## zinc-blende SiC
GW (G0W0@PBE) results
theoretical band gap Eg: 2.23 eV
measured: band gap 2.2 eV (3C, 298 K)

## TaZr2NbSi4 (No. 47)
SCAN results
density of states within about 0.2 eV of the Fermi energy: 0.457 states/eV per atom

## fct FePt
GGA-PBEsol results
c-axis unscreened plasma energy: 6.130 eV
direction-averaged ρλ: 7.645 10⁻¹⁶ Ω m²
basal-plane ρλ: 6.830 10⁻¹⁶ Ω m²
ρ0 × λ (∥ c): 10.04 10⁻¹⁶ Ω m²

## Hf2WVO8 (No. 65)
GGA-PBEsol results
cell volume per atom: 11.7 A^3/atom